Computed values

tetragonal CaLaTeSe in P4mm, superlattice, 2/2 stacking by HSE06 → mean density of states in a window of roughly ±0.4 eV centred on EF 0.301 states/eV per atom
RuB2 in Pmmn by PBEsol → mean density of states in a window of roughly ±0.4 eV centred on EF 0.255 states/eV per atom
orthorhombic Hf₂V₂FeRuNi₂ in Pmm2, superlattice, 1/1 stacking by PBEsol → mean density of states in a window of roughly ±0.4 eV centred on EF 1.056 states/eV per atom
monoclinic TaWAs₂ in P2₁/c, superlattice, 2/2 stacking by MS-PBEl → mean density of states in a window of roughly ±0.4 eV centred on EF 0.454 states/eV per atom
monoclinic Co₂CuPtNi₂Si₆ in Pc, superlattice, 2/2 stacking by v2-sregTM → mean density of states in a window of roughly ±0.4 eV centred on EF 0.473 states/eV per atom
orthorhombic CaCe₃Se₂S₂ in Cmmm, superlattice, 1/1 stacking by PBEsol → mean density of states in a window of roughly ±0.4 eV centred on EF 2.968 states/eV per atom, spin polarisation of the electronic states near the Fermi level 57.86 %, largest atomic spin magnetic moment 0.832 μ_B
Hf4C in Pm-3m by vdW-DF-cx → mean density of states in a window of roughly ±0.4 eV centred on EF 1.140 states/eV per atom
cubic PtIn₂ in Fm-3m by PBEsol → mean density of states in a window of roughly ±0.4 eV centred on EF 0.379 states/eV per atom